adatom of titanium on the C54 TiSi2(111) surface that ends in a plane of silicon, ideal cut, with a the shortest axis and c the longest / PBEsol + transition-state theory with r2SCAN vibrations (remark: the same calculation in r2SCAN missed its lab check on pure metals' adatoms; a lower path may exist; uses lower magnetic states in which it wasn't relaxed; another, rearranged cut of this plane is lower; the path runs obliquely to this direction) / log10 of the defect's own diffusion coefficient in cm²/s at 300 °C (along [-110]) -16.6 / log10 of the surface mass-transport diffusivity δD in cm³/s at 100 °C (along [-110], stoichiometric crystal) -50.5 / log10 of the surface mass-transport diffusivity δD in cm³/s at 300 °C (along [-110], stoichiometric crystal) -36.3 / log10 of the surface mass-transport diffusivity δD in cm³/s at 400 °C (along [-110], stoichiometric crystal) -32.4
adsorbed Si atom on C40 TaSi2(10-10) with Si termination, lowest-energy displacement pattern found for the top atoms in the termination's own unit cell / PBEsol + transition-state theory with r2SCAN vibrations (remark: the same calculation in r2SCAN missed its lab check on pure metals' adatoms; its lowest form is Si vacancy plus 2 × Si adatom; a lower path may exist; this form of the face wouldn't be stable in equilibrium) / log10 of the defect's own diffusion coefficient in cm²/s at 300 °C (across [010]) -12.0
Al adatom on the Al-terminated (210) surface of CsCl-type RhAl, unreconstructed surface, lowest-energy termination / RPBE + transition-state theory with r2SCAN vibrations (remark: the same calculation in r2SCAN missed its lab check on pure metals' adatoms) / log10 of the defect's own diffusion coefficient in cm²/s at 300 °C (along [001]) -4.8 / log10 of the surface mass-transport diffusivity δD in cm³/s at 100 °C (along [001], stoichiometric crystal) -29.7 / log10 of the surface mass-transport diffusivity δD in cm³/s at 300 °C (along [001], stoichiometric crystal) -22.9 / log10 of the surface mass-transport diffusivity δD in cm³/s at 400 °C (along [001], stoichiometric crystal) -21.0
Ni vacancy on the Al/Ni-terminated (211) surface of CsCl-type NiAl, ideal bulk-truncated surface / PBEsol + transition-state theory with r2SCAN vibrations (remark: the same calculation in r2SCAN missed its lab check on pure metals' adatoms; a lower path may exist) / log10 of the defect's own diffusion coefficient in cm²/s at 300 °C (across [01-1]) -20.9 / log10 of the surface mass-transport diffusivity δD in cm³/s at 100 °C (across [01-1], stoichiometric crystal) -42.3 / log10 of the surface mass-transport diffusivity δD in cm³/s at 300 °C (across [01-1], stoichiometric crystal) -30.2 / log10 of the surface mass-transport diffusivity δD in cm³/s at 400 °C (across [01-1], stoichiometric crystal) -26.9
Si vacancy on the Pd/Si-terminated (10-10) surface of Fe2P-type Pd2Si, unreconstructed surface, lowest-energy termination / r2SCAN + transition-state theory with r2SCAN vibrations (remark: this method missed its lab check on pure metals' adatoms; the vibrations may not be converged with the k-points; the crystal distorts easily, so it may depend on the cell; may be far off, as the crystal is nearly unstable) / log10 of the defect's own diffusion coefficient in cm²/s at 300 °C (along [001]) -14.2 / log10 of the surface mass-transport diffusivity δD in cm³/s at 100 °C (along [001], stoichiometric crystal) -36.2 / log10 of the surface mass-transport diffusivity δD in cm³/s at 300 °C (along [001], stoichiometric crystal) -27.1 / log10 of the surface mass-transport diffusivity δD in cm³/s at 400 °C (along [001], stoichiometric crystal) -24.4
ScSi (space group Cmcm), vacancy on the Sc sublattice (VSc) / RPBE + transition-state theory with r2SCAN vibrations (remark: the same calculation in r2SCAN missed its lab check on diffusion in compounds) / log10 of the defect's own diffusion coefficient in cm²/s at 300 °C (along b) -23.6
Sc adatom on Al-terminated L12 Al3Sc(110), unreconstructed surface, lowest-energy termination / r2SCAN + transition-state theory with r2SCAN vibrations (remark: this method missed its lab check on pure metals' adatoms; its lowest form is Sc on Al's site plus Al adatom; uses lower magnetic states in which it wasn't relaxed) / log10 of the defect's own diffusion coefficient in cm²/s at 300 °C (along [001]) -10.2 / log10 of the surface mass-transport diffusivity δD in cm³/s at 100 °C (along [001], stoichiometric crystal) -32.5 / log10 of the surface mass-transport diffusivity δD in cm³/s at 300 °C (along [001], stoichiometric crystal) -24.1 / log10 of the surface mass-transport diffusivity δD in cm³/s at 400 °C (along [001], stoichiometric crystal) -21.8
the Al vacancy on Al-terminated C2/m CuAl(11-1), top atoms shifted to the lowest form found in the cut's own cell, cell with β = 125° / r2SCAN + transition-state theory with r2SCAN vibrations (remark: this method missed its lab check on pure metals' adatoms; this form of the face wouldn't be stable in equilibrium; the path runs obliquely to this direction) / log10 of the defect's own diffusion coefficient in cm²/s at 300 °C (across [1-10]) -8.8 / log10 of the surface mass-transport diffusivity δD in cm³/s at 100 °C (across [1-10], stoichiometric crystal) -24.4 / log10 of the surface mass-transport diffusivity δD in cm³/s at 300 °C (across [1-10], stoichiometric crystal) -19.2 / log10 of the surface mass-transport diffusivity δD in cm³/s at 400 °C (across [1-10], stoichiometric crystal) -17.8